According to DFT-r2SCAN, Pd₈Be₇Al [Pm3̄m] (spin-unpolarized) has a volume of 11.6 Å³ per atom.
According to DFT-r2SCAN, CsRh₄GeSiAs [Pmmm] has a volume of 20.7 Å³ per atom.